Simulation summary

DFT (PBEsol) gives MoPt2-type VPt2 [Immm] (-1.5% biaxial strain in the (010) plane) a minimum optical phonon frequency ω_min at the Γ point (imaginary modes negative) of 110.5 1/cm.
hybrid DFT (HSE06) predicts that TaCo2Al [Fm-3m] (-2.25% uniaxial strain along [110], other dimensions held) has a minimum optical phonon frequency ω_min at the Γ point (imaginary modes negative) of 199.6 1/cm.
DFT (PBEsol) predicts that AuNa3Se2 [R-3c] has a minimum optical phonon frequency ω_min at the Γ point (imaginary modes negative) of 49.43 1/cm, a ⟨ε_∞⟩ of 4.954, a n_avg (long-wavelength limit, mean over directions) of 2.226 and a double refraction (n_e − n_o) of 0.553.
DFT (r2SCAN) predicts that Pb2BaF6 [Immm] has a minimum optical phonon frequency ω_min at the Γ point (imaginary modes negative) of 42.23 1/cm, a ⟨ε_∞⟩ of 2.847 and a n_avg (long-wavelength limit, mean over directions) of 1.687.
SevenNet-l3i5+D3(BJ) (machine-learned potential) gives BiSbAlS4Br [Cm] a minimum optical phonon frequency ω_min at the Γ point (imaginary modes negative) of 40.47 1/cm.
PET-MAD-S 1.6 (machine-learned potential) predicts that Nb2TaC2 [Immm] has a minimum optical phonon frequency ω_min at the Γ point (imaginary modes negative) of 122.0 1/cm.
rVV10 gives ZrSSe [P2_1/m] (+0.75% (100) biaxial strain) a minimum optical phonon frequency ω_min at the Γ point (imaginary modes negative) of 61.21 1/cm.
BEEF-vdW predicts that PtCo3N [Pm-3m] has a minimum optical phonon frequency ω_min at the Γ point (imaginary modes negative) of 109.3 1/cm.